Computed values

A neutral Pt interstitial in Zr3Pt4Si4 (space group Immm) (33-atom cell) was studied in r²SCAN, where its D(E) averaged from about 0.4 eV below to about 0.4 eV above E_F equals 0.366 states/eV per atom.

Within r2SCAN+SOC, a neutral vacancy on the Te sublattice (site 1 of 4) in monoclinic Zr3TiTe8 (space group #12) (relative to the pure elements, supercell of 24 atoms) (remark: doubtful: it includes the strain energy of another functional's geometry) is found to have a ΔE_f of 2.61 eV.

Within r2SCAN+rVV10, Co-site Fe in tetragonal Co4PdSe8 (space group #119) (1/8 substitution) (remark: doubtful: it includes the strain energy of another functional's geometry) is found to have a substitution energy of 0.21 eV.

Within r2SCAN+D3(BJ), monoclinic HfSeTe (space group #8) is found to have a D(E) averaged from about 0.4 eV below to about 0.4 eV above E_F of 0.144 states/eV per atom.